DFT results

Calculations on migration of the tin vacancy in ordered Sn0.5Ge0.5Te [Pm, No. 6] (ion charge: 2, path: the easiest that leads in all three directions) with r2SCAN+rVV10 on a learned potential's paths yield a migration barrier in all three directions by its own sites alone of 1.91 eV.
Calculations on B migration by the vacancy mechanism in Ta7Ru6B8 [P6/m] (path: the easiest that leads in all three directions) with r2SCAN on a learned potential's paths yield a migration barrier in all three directions by its own sites alone of 4.44 eV.
With r2SCAN+rVV10 on a learned potential's paths, we obtain for migration of the silver vacancy in wurtzite-stannite SnHgAg2Se4 (path: the easiest that leads in all three directions) a migration barrier in all three directions by its own sites alone of 0.87 eV.
With r2SCAN on a learned potential's paths, we obtain for migration of the lanthanum vacancy in YLaO3 [Ibca, No. 73] (ion charge: 3, path: the easiest that leads in all three directions) a migration barrier in all three directions by its own sites alone of 3.96 eV.